Computed values

Li4AgCuSb2 (space group R3m, no. 160) was studied in PBEsol+D3(BJ), where its theoretical minimum vertical band gap equals 0.375 eV.
cubic caesium lead bromide (space group Pm-3m, no. 221) (at 0.5 GPa) was studied in DFT-HSE06, where its theoretical minimum vertical band gap equals 2.243 eV.
Within PET-OMat-S (machine-learned potential), Ba2PbP2 (space group Cmc21) is found to have a heat of formation of -0.8 eV/atom.
Within DFT-PBE, AsIn3O6 (space group R3, no. 146) is found to have a CBM effective mass of 3.76 m_0.